At the RPBE level, BiIn3Te3 (Cm) (remark: +0.56 eV on another face) shows a DFT-RPBE adsorption energy E$_{ads}$ of H of 0.17 eV.